Calculated properties

Formula; Space group; Case; Theory; Remark; Average DOS within approximately ±0.2 eV of the Fermi level [states/eV per atom]
rhombohedral Sb(11-20) slab; No. 166; 8.7 Å slab; DFT (PBE); doubtful; 0.191
D019 WIr3; -; -; r2SCAN meta-GGA; doubtful; 0.596